{"formula": "GaAlAs2", "sg": "P1", "case": "S substituting for As (site 4 of 4), 1 in 16", "xc": "DFT (PBEsol)", "theoretical widest gap near the Fermi level [eV]": 0.916, "theoretical gap between filled and empty levels [eV]": 0.000}